Simulation summary

Within r²SCAN+rVV10, Hg at the Ga position (HgGa) in tetragonal TaPd9Ga2 [P4/mmm] (site fraction 1/8) is found to have a near-Fermi-level density of states (DOS, window half-width ≈ 0.4 eV) of 0.480 states/eV per atom.

Within r²SCAN+rVV10, a neutral Zr monovacancy (VZr) (13-fold site) in trigonal Zr6CoAs2 [P31m] (27-atom host supercell) is found to have a near-Fermi-level density of states (DOS, window half-width ≈ 0.4 eV) of 0.845 states/eV per atom.

Within DFT (PBEsol), Mn at the Co position (MnCo) in tetragonal Fe3Co4Al [P4/mmm] (site fraction 1/16) is found to have a near-Fermi-level density of states (DOS, window half-width ≈ 0.4 eV) of 0.681 states/eV per atom, a spin polarization near EF of -31.62 %, a net spin magnetisation per cell of 55.13 μ_B and a largest on-site spin moment of 2.790 μ_B.

Ag at the Ni position (AgNi) (next to 3 Ge, 3 Ni, 1 Pt and 3 Si) in monoclinic Pt3Ni5Ge3Si5 [Cm] (site fraction 1/10) was studied in DFT (PBEsol), where its near-Fermi-level density of states (DOS, window half-width ≈ 0.4 eV) equals 0.321 states/eV per atom.

Within rev-vdW-DF2, a neutral Ba self-interstitial (Ba_{i}) in tetragonal BaSr3Pd [I4mm] (25-atom host supercell) is found to have a near-Fermi-level density of states (DOS, window half-width ≈ 0.4 eV) of 0.859 states/eV per atom.

Rh2Al3 [P-3m1] was studied in r2SCAN meta-GGA, where its near-Fermi-level density of states (DOS, window half-width ≈ 0.4 eV) equals 0.477 states/eV per atom.

monoclinic Ge2SbSe3 [P21/m] was studied in r2SCAN meta-GGA, where its near-Fermi-level density of states (DOS, window half-width ≈ 0.4 eV) equals 0.204 states/eV per atom.

Pd at the Rh position (PdRh) (site 1 of 2) in hexagonal RhAl2 [P-62m] (doped with 5.56% palladium) was studied in HSE06 hybrid DFT, where its near-Fermi-level density of states (DOS, window half-width ≈ 0.4 eV) equals 0.231 states/eV per atom.

Within r2SCAN meta-GGA, Sr at the Ca position (SrCa) in tetragonal Ca2PdZn4Si3 [P-4m2] (site fraction 1/8) is found to have a near-Fermi-level density of states (DOS, window half-width ≈ 0.4 eV) of 0.302 states/eV per atom.

Within r²SCAN+rVV10, Fe at the Au position (FeAu) in cubic Ni4AuS8 [F-43m] (site fraction 1/4) is found to have a near-Fermi-level density of states (DOS, window half-width ≈ 0.4 eV) of 0.480 states/eV per atom.

A neutral Se monovacancy (VSe) (next to 6 In) in trigonal In5GaTe4Se2 [P3m1] (36-atom host supercell) was studied in r2SCAN meta-GGA, where its near-Fermi-level density of states (DOS, window half-width ≈ 0.4 eV) equals 0.313 states/eV per atom.

Within HSE06 hybrid DFT, a neutral Al interstitial in Sr4MoAlO8 [Cmmm] (28-atom cell) is found to have a near-Fermi-level density of states (DOS, window half-width ≈ 0.4 eV) of 0.058 states/eV per atom, a spin polarization near EF of 100 % and a net spin magnetisation per cell of 5 μ_B.

Within DFT (PBEsol), a neutral Rh-on-Cu antisite in RhCu [I41/amd] (32-atom cell) is found to have a near-Fermi-level density of states (DOS, window half-width ≈ 0.4 eV) of 1.185 states/eV per atom.

Within GAM, MoNi8 [I4/mmm] is found to have a near-Fermi-level density of states (DOS, window half-width ≈ 0.4 eV) of 1.318 states/eV per atom.

A neutral Y interstitial in Y2Ge3 [Immm] (25-atom cell) was studied in HSE06 hybrid DFT, where its near-Fermi-level density of states (DOS, window half-width ≈ 0.4 eV) equals 0.359 states/eV per atom.

Within r2SCAN meta-GGA, Ti substituting for Ta in TaMn2Ga [P4/mmm] (1 in 8) (remark: doubtful) is found to have a near-Fermi-level density of states (DOS, window half-width ≈ 0.4 eV) of 0.621 states/eV per atom, a spin polarization near EF of -8.43 %, a net spin magnetisation per cell of 26 μ_B and a largest on-site spin moment of 2.324 μ_B.